Simulation summary

## FeSrBaH₆ (F4̄3m, #216)
optB88-vdW results
cell volume per atom: 12.4 Å³/atom